Calculated properties

InGaZnO4 (amorphous, quench rate = 3 K/ps), O atom (neighbours Zn at 1.97 Å (which has 4 O), Zn at 2.13 Å (5 O), In at 2.18 Å (6 O), In at 2.21 Å (5 O)), defect-free, quenched sample 8
functional: HSE06 ΔSCF on r2SCAN geometries
remark: not checked against measurements; a learned potential made the glass
O 1s chemical shift in binding energy, referenced to the average of all O sites in the defect-free film: 0.14 eV